Computed values

Calculations on ordered Si0.25Ge0.75O2 (Immm, #71) (-3% biaxial strain in the (001) plane) with DFT-PBE yield a largest O–ligand distance in the first coordination shell of 1.966 Å and a strain perpendicular to the (001) plane of 0.921 %.
Calculations on WMn (Pm-3m, #221) with DFT-PBEsol (remark: not the ground state; without LO-TO splitting) yield an ω_max(Γ) of 154 cm^-1.